stack of MoSe2, WSe2 and WSe2 (bottom to top) in AbA BcB AbA stacking, stacking listed bottom to top, anions in uppercase, layers strained to a common in-plane lattice constant | r2SCAN+rVV10 (remark: not checked against measurements) | contribution of layer 2 from the bottom to the conduction band minimum 0.00 % | contribution of layer 3 from the bottom to the conduction band minimum 0.00 %
gaseous CoCl2, name: cobalt dichloride | binary-encounter-Bethe (BEB) theory on Hartree-Fock orbitals with an ωB97M-V threshold (remark: not checked against measurements; Hartree-Fock's electronic state may differ from DFT's) | electron-impact total ionization cross section (TICS) at 100 eV 8.80 Å² | electron-impact total ionization cross section (TICS) at 200 eV 7.13 Å² | electron-impact total ionization cross section (TICS) at 500 eV 4.34 Å² | electron-impact total ionization cross section (TICS) at 1000 eV 2.69 Å²
reduced-density amorphous InGaZnO4 (ρ = 5.53 g cm⁻³), Ga atom (bonded to 4 O; 1.80 Å from the defect) at an O vacancy (charge +2; the missing O was bonded to 1 In, 1 Ga and 1 Zn; nearest metals Ga at 1.8 Å, Zn at 1.8 Å, In at 2.2 Å, Zn at 2.8 Å and Zn at 3.3 Å) | r²SCAN (remark: not checked against measurements; a learned potential made the glass; without the cell's charged background, about 0.2 eV higher per unit of positive charge; with the core hole its sign may differ) | ΔEB(Ga 1s, initial state) with respect to the pristine-film Ga average -0.59 eV | ΔEB(Ga 1s, initial state) with respect to the same site in the defect-free cell -0.14 eV
gaseous TaOF, name: fluorooxotantalum | ωB97X-D3(BJ) | zero-point energy correction 0.121 eV
IrCl(CO)3_ads + Al_ads → Ir(CO)3_ads + AlCl_ads on (Al,Ir)-terminated IrAl(110) | harmonic transition-state theory on rev-vdW-DF2 (remark: this method missed its lab check on barriers; only an estimate, as no saddle converged) | log10(kf/s⁻¹) at 200 °C, per site at unit coverages 13.0 | log10(kf/s⁻¹) at 300 °C, per site at unit coverages 13.1 | log10(kf/s⁻¹) at 400 °C, per site at unit coverages 13.1 | common logarithm of the rate constant of the back reaction in s⁻¹ per site, at 300 °C and unit coverages -2.2
Pd(100) with one Pd atom 1.9 Å below the surface replaced by Ta | r2SCAN+rVV10 on rescaled rev-vdW-DF2 geometries (remark: the same calculation in rev-vdW-DF2 missed its lab check on pure metals) | substitution energy of Ta for Pd relative to bulk Ta and bulk Pd -3.46 eV | E_seg (vs. equivalent site 3.9 Å deep, negative when this site is preferred) -0.22 eV
gas-phase electron-impact dissociative ionization e + AsOCl2 → AsOCl⁺ + Cl + 2e | ωB97M-V//ωB97X-D3(BJ) (remark: not checked against measurements) | thermochemical threshold at 0 K 11.91 eV
bare monoclinic-phase HfO2 (001) substrate, surface Hf atom (bonded to 6 O, and to Cl of the adsorbate; 1.2 Å below the adsorbate-free surface's top heavy atom; one of 2 alike) beside reacted BCl3 (split into BCl2 (on Hf and O) and Cl (on Hf)), adsorbed at a surface density of 0.95 × 10¹⁴ per cm² | HSE06 ΔSCF on r2SCAN+rVV10 geometries (remark: its lab check passed, but had no case like this; the surface is metastable, as it has a lower form; its calibration, in a metal, may not carry over; other products may be lower; less sure for a transition metal in a compound) | Hf 4f7/2 BE (vs. E_vac of the adsorbate-free surface, one-point calibration to experiment) 22.19 eV